DFT results

Ba2Sc2AsP in Imma by HSE03 => mean atomic volume 32.9 Å³/atom